## bare monoclinic HfO2(001), surface Hf atom (bonded to 6 O, and to N of the adsorbate; 1.1 Å below the adsorbate-free surface's top heavy atom) beside reacted SiMe3(NHSiMe3) (split into C3H10NSi (on Hf) and C3H9Si (on O)), coverage 0.95 per nm²
r2SCAN on r2SCAN+rVV10 geometries results
remark: the surface is metastable, as it has a lower form; other products may be lower
initial-state Bader charge of Hf (no core hole): 2.61 e
Bader atomic charge q(Hf) in the core-hole final state, hole charge counted: 2.72 e